First-principles data

[r2SCAN+rVV10] methylated amorphous SiO₂ with 2.8 × 10¹⁴ Si-CH₃/cm² and 1.4 × 10¹⁴ OH/cm² (SiOCH model), SnCl4 adsorbed, 1.45 nm² supercell (remark: not checked against measurements; one patch of a glass that a learned potential made; the slab may have a lower form): E_ads of the molecule (negative = bound) = -0.58 eV
[ωB97M-V//ωB97X-D3(BJ)] gas-phase dissociation GeMe(OH) → GeMe + OH (remark: not checked against measurements): bond dissociation energy (BDE) at 0 K = 4.38 eV
[r2SCAN+rVV10] a shorted capacitor of wurtzite AlN (0001) between IrAl(110) electrodes, 8 cation planes thick, CsCl-type IrAl strained to fit the film, abrupt single-domain model, at the interface that the polarization points away from (remark: not checked against measurements; the electrode is strained by up to 5.8%): areal density of Al(film)–Al(electrode) contacts = 4.8 per nm², shortest interatomic distance between aluminum in the film and aluminum in the electrode = 2.72 angstrom, mean separation of contacting Al atoms, one in the film and one in the electrode = 2.78 angstrom, N_contacts/A for Al(film)–Ir(electrode) = 7.2 per nm², smallest interatomic separation between film-side Al and electrode-side Ir = 2.78 angstrom, mean contact distance d(Al_film–Ir_electrode) = 2.99 angstrom
[ωB97M-V//PBE0-D3(BJ)] gas-phase reaction SbEt3 + HF → SbEt2F + C2H6 (remark: not checked against measurements): enthalpy of reaction at 298 K = -83.1 kJ mol⁻¹, ΔG_rxn at 298 K and 1 bar = -89 kJ mol⁻¹, ΔG_rxn at 500 K and 1 bar = -94 kJ mol⁻¹, ΔG_rxn at 700 K and 1 bar = -98 kJ mol⁻¹